Simulation summary

compound & symmetry & system & functional & C$_{Q}$(¹¹⁵In) [MHz] & net unpaired spin inside the atomic Voronoi polyhedron [electrons] \\
\hline
bixbyite In2O3 & Ia-3 & Mg on In's site next to a vacancy of O, charge +2, spin 1/2, on the In site with 6 O at a mean 2.19 Å, about C1 symmetry, nucleus: In with 5 O at 2.10 to 2.21 Å, 2.61 Å from the atom with the most spin & r2SCAN on HSE06 geometries & -127 & -0.003 \\
Ga1 In1 O4 Zn1 & P2/m & (F$_{O}$–N$_{O}$) defect complex, Ga and Zn ordered in rows, charge +1, spin 1/2, on the O site with 2 Ga and 2 Zn at a mean 2.03 Å and the O site with 3 In and 1 Zn at a mean 2.12 Å, about Cs symmetry, nucleus: In with 5 O at 2.10 to 2.20 Å and 1 F at 2.30 Å, 3.3 Å from the atom with the most spin & PBEsol on HSE06 geometries & 177 & -0.001 \\